Relaxed structures from a DFT study of these cases, among others:
- the reaction OH(surface) + HF(g) → F(surface) + H2O(g) on α-quartz SiO2(10-10) with 7.6 vicinal silanols per nm², after replacing 0.8 OH per nm² by F
- the reaction OH(surface) + 1/2 F2(g) → F(surface) + 1/2 O2(g) + 1/2 H2(g) on α-quartz SiO2(10-10) with 7.6 vicinal silanols per nm², after replacing 0.8 OH per nm² by F
- the reaction OH(surface) + HF(g) → F(surface) + H2O(g) on α-quartz SiO2(10-10) with 7.6 vicinal silanols per nm², after replacing 2.3 OH per nm² by F
- the reaction OH(surface) + 1/2 F2(g) → F(surface) + 1/2 O2(g) + 1/2 H2(g) on α-quartz SiO2(10-10) with 7.6 vicinal silanols per nm², after replacing 2.3 OH per nm² by F
- the reaction OH(surface) + HF(g) → F(surface) + H2O(g) on α-quartz SiO2(10-10) with 7.6 vicinal silanols per nm², after replacing 5.3 OH per nm² by F
- the reaction OH(surface) + 1/2 F2(g) → F(surface) + 1/2 O2(g) + 1/2 H2(g) on α-quartz SiO2(10-10) with 7.6 vicinal silanols per nm², after replacing 5.3 OH per nm² by F
- the removal of one surface atom as SiF4(g) on α-quartz SiO2(10-10) with 7.6 vicinal silanols per nm², after replacing 5.3 OH per nm² by F
- the reaction OH(surface) + HF(g) → F(surface) + H2O(g) on α-quartz SiO2(10-10) with 7.6 vicinal silanols per nm², after replacing 7.6 OH per nm² by F

They can include metastable forms and reference structures, such as a clean host or a free molecule. Learned potentials proposed many of the starting structures, and made any amorphous part.

The surface at one coverage (FH19O69Si30), relaxed in r2SCAN+rVV10 with the first 50 atoms held:
119
Lattice="11.1211 0 0 0.9374 11.7659 0 0 0 29" pbc="T T F"
O 2.27 1.44 2
O 9.13 3.794 2
O 4.869 6.147 2
O 11.729 8.5 2
O 7.468 10.853 2
H 9.507 0.821 2.15
H 1.326 1.627 2.058
H 5.245 3.174 2.15
H 8.186 3.98 2.058
H 0.985 5.527 2.15
H 3.925 6.333 2.058
H 7.845 7.88 2.15
H 10.785 8.686 2.058
H 3.584 10.234 2.15
H 6.524 11.04 2.058
O 10.154 1.363 2.607
O 5.893 3.716 2.607
O 1.633 6.069 2.607
O 8.493 8.422 2.607
O 4.232 10.776 2.607
Si 2.844 0.477 3.166
Si 9.704 2.83 3.166
Si 5.443 5.183 3.166
Si 1.182 7.536 3.166
Si 8.042 9.889 3.166
O 4.239 1.069 3.729
O 11.099 3.422 3.729
O 6.838 5.776 3.729
O 2.577 8.129 3.729
O 9.437 10.482 3.729
O 1.736 0.404 4.335
O 8.596 2.757 4.335
O 4.335 5.111 4.335
O 11.195 7.464 4.335
O 6.935 9.817 4.335
O 6.589 1.14 4.897
O 2.328 3.493 4.897
O 9.188 5.846 4.897
O 4.928 8.199 4.897
O 11.788 10.553 4.897
Si 5.005 1.33 5.123
Si 0.744 3.684 5.123
Si 7.604 6.037 5.123
Si 3.343 8.39 5.123
Si 10.203 10.743 5.123
Si 8.002 1.723 5.425
Si 3.741 4.076 5.425
Si 10.601 6.429 5.425
Si 6.34 8.782 5.425
Si 2.079 11.135 5.425
O 9.006 0.483 5.65
O 4.745 2.836 5.653
O 0.485 5.189 5.65
O 7.342 7.541 5.653
O 3.081 9.895 5.654
O 4.43 0.281 6.208
O 11.312 2.639 6.226
O 7.061 4.986 6.217
O 2.797 7.34 6.222
O 9.647 9.694 6.214
O 0.929 0.153 6.819
O 7.813 2.507 6.819
O 3.548 4.857 6.821
O 10.404 7.218 6.816
O 6.125 9.566 6.816
Si 0.622 1.627 7.407
Si 7.523 3.989 7.395
Si 3.224 6.331 7.403
Si 10.064 8.687 7.4
Si 5.794 11.04 7.393
O 1.993 2.187 8.077
O 8.874 4.555 8.084
O 4.559 6.893 8.128
O 11.385 9.255 8.142
O 7.124 11.625 8.097
O 6.303 3.903 8.444
O 1.978 6.208 8.419
O 8.798 8.567 8.395
O 4.556 10.926 8.425
O 10.547 1.538 8.48
O 9.513 11.664 9.219
O 4.364 2.316 9.285
Si 7.008 0.178 9.448
Si 2.786 2.567 9.417
O 11.185 4.639 9.39
O 6.903 6.99 9.396
O 2.619 9.348 9.357
Si 9.598 4.901 9.489
Si 5.315 7.238 9.514
Si 1.032 9.6 9.52
Si 9.982 0.594 9.68
Si 5.811 2.958 9.66
Si 1.513 5.304 9.681
Si 8.358 7.664 9.666
Si 4.07 10.002 9.667
O 6.828 1.727 9.859
O 2.557 4.083 9.876
O 9.41 6.458 9.853
O 5.115 8.794 9.881
O 11.963 11.148 9.917
F 2.229 1.624 10.574
O 9.001 3.964 10.684
O 4.759 6.278 10.715
O 11.627 8.622 10.72
O 7.417 10.983 10.665
H 9.545 2.326 11.023
O 5.873 3.805 11.033
H 8.083 4.076 10.971
H 5.449 4.687 11.032
O 1.657 6.179 11.03
H 3.831 6.35 10.988
H 1.226 7.059 11.036
O 8.503 8.539 11.015
H 10.7 8.681 11
H 8.094 9.429 11.01
O 4.174 10.853 11.04
H 6.508 11.08 10.98
O 9.853 1.402 11.053
H 3.692 11.687 11.1

The surface at one coverage (F3H17O67Si30), relaxed in r2SCAN+rVV10 with the first 50 atoms held:
117
Lattice="11.1211 0 0 0.9374 11.7659 0 0 0 29" pbc="T T F"
O 2.27 1.44 2
O 9.13 3.794 2
O 4.869 6.147 2
O 11.729 8.5 2
O 7.468 10.853 2
H 9.507 0.821 2.15
H 1.326 1.627 2.058
H 5.245 3.174 2.15
H 8.186 3.98 2.058
H 0.985 5.527 2.15
H 3.925 6.333 2.058
H 7.845 7.88 2.15
H 10.785 8.686 2.058
H 3.584 10.234 2.15
H 6.524 11.04 2.058
O 10.154 1.363 2.607
O 5.893 3.716 2.607
O 1.633 6.069 2.607
O 8.493 8.422 2.607
O 4.232 10.776 2.607
Si 2.844 0.477 3.166
Si 9.704 2.83 3.166
Si 5.443 5.183 3.166
Si 1.182 7.536 3.166
Si 8.042 9.889 3.166
O 4.239 1.069 3.729
O 11.099 3.422 3.729
O 6.838 5.776 3.729
O 2.577 8.129 3.729
O 9.437 10.482 3.729
O 1.736 0.404 4.335
O 8.596 2.757 4.335
O 4.335 5.111 4.335
O 11.195 7.464 4.335
O 6.935 9.817 4.335
O 6.589 1.14 4.897
O 2.328 3.493 4.897
O 9.188 5.846 4.897
O 4.928 8.199 4.897
O 11.788 10.553 4.897
Si 5.005 1.33 5.123
Si 0.744 3.684 5.123
Si 7.604 6.037 5.123
Si 3.343 8.39 5.123
Si 10.203 10.743 5.123
Si 8.002 1.723 5.425
Si 3.741 4.076 5.425
Si 10.601 6.429 5.425
Si 6.34 8.782 5.425
Si 2.079 11.135 5.425
O 9.004 0.482 5.654
O 4.748 2.837 5.651
O 0.485 5.19 5.651
O 7.344 7.541 5.653
O 3.081 9.895 5.654
O 4.439 0.277 6.207
O 11.291 2.636 6.214
O 7.054 4.988 6.223
O 2.808 7.339 6.222
O 9.657 9.691 6.218
O 0.921 0.157 6.816
O 7.8 2.507 6.821
O 3.555 4.858 6.82
O 10.412 7.212 6.82
O 6.138 9.567 6.816
Si 0.629 1.638 7.399
Si 7.551 3.997 7.391
Si 3.295 6.346 7.394
Si 10.123 8.697 7.397
Si 5.825 11.046 7.391
O 1.988 2.22 8.042
O 8.937 4.566 8.005
O 4.674 6.896 8.041
O 11.479 9.261 8.074
O 7.172 11.627 8.068
O 4.599 10.939 8.438
O 10.553 1.548 8.486
O 6.395 3.93 8.522
O 2.104 6.278 8.479
O 8.902 8.594 8.45
O 4.368 2.277 9.112
O 9.512 11.674 9.248
O 11.275 4.66 9.26
O 6.971 6.991 9.349
Si 2.786 2.508 9.419
Si 9.694 4.898 9.387
O 2.664 9.353 9.364
Si 6.988 0.14 9.472
Si 5.374 7.226 9.464
Si 1.065 9.576 9.5
Si 10.002 0.559 9.637
Si 5.779 2.884 9.579
Si 1.597 5.277 9.641
Si 8.419 7.631 9.652
Si 4.121 9.982 9.65
O 2.641 4.071 9.824
O 9.475 6.426 9.837
O 5.174 8.781 9.835
O 6.796 1.694 9.891
O 11.98 11.129 9.888
F 9.083 3.965 10.497
O 2.224 1.649 10.647
O 4.68 6.366 10.652
O 11.506 8.684 10.669
O 7.277 11.02 10.659
H 2.472 0.72 10.8
H 4.973 5.461 10.819
H 0.701 7.772 10.818
H 7.606 10.114 10.823
F 5.558 3.721 10.915
F 9.851 1.37 10.971
O 1.466 6.145 11.021
O 8.371 8.517 11.026
O 4.088 10.866 11.024
H 2.321 6.337 11.427
H 9.258 8.711 11.362
H 4.975 11.033 11.375

The surface at one coverage (F7H13O63Si30), relaxed in r2SCAN+rVV10 with the first 50 atoms held:
113
Lattice="11.1211 0 0 0.9374 11.7659 0 0 0 29" pbc="T T F"
O 2.27 1.44 2
O 9.13 3.794 2
O 4.869 6.147 2
O 11.729 8.5 2
O 7.468 10.853 2
H 9.507 0.821 2.15
H 1.326 1.627 2.058
H 5.245 3.174 2.15
H 8.186 3.98 2.058
H 0.985 5.527 2.15
H 3.925 6.333 2.058
H 7.845 7.88 2.15
H 10.785 8.686 2.058
H 3.584 10.234 2.15
H 6.524 11.04 2.058
O 10.154 1.363 2.607
O 5.893 3.716 2.607
O 1.633 6.069 2.607
O 8.493 8.422 2.607
O 4.232 10.776 2.607
Si 2.844 0.477 3.166
Si 9.704 2.83 3.166
Si 5.443 5.183 3.166
Si 1.182 7.536 3.166
Si 8.042 9.889 3.166
O 4.239 1.069 3.729
O 11.099 3.422 3.729
O 6.838 5.776 3.729
O 2.577 8.129 3.729
O 9.437 10.482 3.729
O 1.736 0.404 4.335
O 8.596 2.757 4.335
O 4.335 5.111 4.335
O 11.195 7.464 4.335
O 6.935 9.817 4.335
O 6.589 1.14 4.897
O 2.328 3.493 4.897
O 9.188 5.846 4.897
O 4.928 8.199 4.897
O 11.788 10.553 4.897
Si 5.005 1.33 5.123
Si 0.744 3.684 5.123
Si 7.604 6.037 5.123
Si 3.343 8.39 5.123
Si 10.203 10.743 5.123
Si 8.002 1.723 5.425
Si 3.741 4.076 5.425
Si 10.601 6.429 5.425
Si 6.34 8.782 5.425
Si 2.079 11.135 5.425
O 7.347 7.543 5.649
O 9.003 0.481 5.653
O 4.745 2.836 5.652
O 0.485 5.191 5.65
O 3.084 9.895 5.653
O 4.462 0.272 6.213
O 11.311 2.634 6.22
O 7.047 4.989 6.219
O 2.78 7.34 6.215
O 9.668 9.691 6.228
O 0.929 0.152 6.818
O 7.795 2.51 6.818
O 3.534 4.863 6.817
O 10.412 7.212 6.824
O 6.156 9.561 6.821
Si 0.693 1.648 7.398
Si 7.551 4.001 7.39
Si 3.302 6.358 7.381
Si 10.209 8.713 7.387
Si 5.917 11.06 7.385
O 4.717 6.933 7.921
O 2.088 2.202 7.982
O 8.956 4.571 7.963
O 11.62 9.266 7.954
O 7.312 11.613 7.978
O 10.658 1.582 8.531
O 6.424 3.954 8.545
O 4.764 10.983 8.51
O 2.205 6.32 8.563
O 9.099 8.653 8.565
O 4.442 2.265 9.127
O 11.331 4.661 9.099
O 7.084 6.994 9.074
O 2.817 9.36 9.245
O 9.635 11.666 9.199
Si 9.757 4.854 9.328
Si 5.505 7.223 9.289
Si 7.11 0.146 9.393
Si 2.854 2.478 9.388
Si 1.232 9.588 9.355
Si 10.114 0.542 9.638
Si 5.847 2.885 9.613
Si 1.629 5.24 9.619
Si 8.494 7.573 9.588
Si 4.259 9.961 9.651
O 6.903 1.691 9.8
O 2.655 4.03 9.798
O 5.295 8.733 9.802
O 0.983 11.103 9.825
O 9.5 6.361 9.852
F 9.225 3.865 10.427
F 4.967 6.243 10.394
F 11.744 8.616 10.434
O 2.249 1.584 10.572
O 7.385 11.013 10.568
H 2.533 0.675 10.762
H 7.751 10.149 10.791
F 8.261 8.356 10.948
F 9.954 1.275 11.011
F 5.669 3.614 10.989
F 1.424 5.967 10.992
O 4.137 10.773 11.057
H 4.979 10.944 11.496

The surface at one coverage (F10H10O60Si30), relaxed in r2SCAN+rVV10 with the first 50 atoms held:
110
Lattice="11.1211 0 0 0.9374 11.7659 0 0 0 29" pbc="T T F"
O 2.27 1.44 2
O 9.13 3.794 2
O 4.869 6.147 2
O 11.729 8.5 2
O 7.468 10.853 2
H 9.507 0.821 2.15
H 1.326 1.627 2.058
H 5.245 3.174 2.15
H 8.186 3.98 2.058
H 0.985 5.527 2.15
H 3.925 6.333 2.058
H 7.845 7.88 2.15
H 10.785 8.686 2.058
H 3.584 10.234 2.15
H 6.524 11.04 2.058
O 10.154 1.363 2.607
O 5.893 3.716 2.607
O 1.633 6.069 2.607
O 8.493 8.422 2.607
O 4.232 10.776 2.607
Si 2.844 0.477 3.166
Si 9.704 2.83 3.166
Si 5.443 5.183 3.166
Si 1.182 7.536 3.166
Si 8.042 9.889 3.166
O 4.239 1.069 3.729
O 11.099 3.422 3.729
O 6.838 5.776 3.729
O 2.577 8.129 3.729
O 9.437 10.482 3.729
O 1.736 0.404 4.335
O 8.596 2.757 4.335
O 4.335 5.111 4.335
O 11.195 7.464 4.335
O 6.935 9.817 4.335
O 6.589 1.14 4.897
O 2.328 3.493 4.897
O 9.188 5.846 4.897
O 4.928 8.199 4.897
O 11.788 10.553 4.897
Si 5.005 1.33 5.123
Si 0.744 3.684 5.123
Si 7.604 6.037 5.123
Si 3.343 8.39 5.123
Si 10.203 10.743 5.123
Si 8.002 1.723 5.425
Si 3.741 4.076 5.425
Si 10.601 6.429 5.425
Si 6.34 8.782 5.425
Si 2.079 11.135 5.425
O 9.007 0.484 5.649
O 4.746 2.837 5.649
O 0.485 5.19 5.649
O 7.345 7.543 5.649
O 3.084 9.896 5.649
O 4.456 0.278 6.22
O 11.316 2.631 6.22
O 7.055 4.984 6.22
O 2.794 7.337 6.22
O 9.654 9.69 6.22
O 0.944 0.153 6.82
O 7.804 2.507 6.82
O 3.543 4.86 6.82
O 10.403 7.213 6.82
O 6.143 9.566 6.82
Si 0.749 1.658 7.381
Si 7.609 4.011 7.381
Si 3.348 6.365 7.381
Si 10.208 8.718 7.381
Si 5.947 11.071 7.382
O 2.181 2.218 7.886
O 9.041 4.571 7.886
O 4.78 6.924 7.886
O 11.64 9.277 7.886
O 7.379 11.63 7.887
O 10.803 1.62 8.592
O 6.543 3.973 8.593
O 2.281 6.326 8.592
O 9.142 8.679 8.593
O 4.881 11.032 8.592
O 4.537 2.311 9.061
O 11.396 4.664 9.062
O 7.135 7.018 9.063
O 2.875 9.37 9.061
O 9.735 11.724 9.063
Si 7.217 0.157 9.27
Si 2.956 2.51 9.269
Si 9.816 4.863 9.269
Si 5.555 7.216 9.27
Si 1.295 9.569 9.269
Si 10.201 0.53 9.621
Si 5.94 2.884 9.621
Si 1.679 5.237 9.621
Si 8.539 7.59 9.621
Si 4.278 9.943 9.621
O 6.954 1.652 9.794
O 2.694 4.005 9.793
O 9.554 6.358 9.794
O 5.293 8.711 9.794
O 1.032 11.064 9.793
F 2.418 1.493 10.342
F 9.278 3.846 10.341
F 5.017 6.2 10.343
F 0.756 8.552 10.342
F 7.616 10.906 10.343
F 9.994 1.214 11.011
F 5.73 3.568 11.01
F 1.471 5.92 11.011
F 8.331 8.274 11.011
F 4.068 10.627 11.01
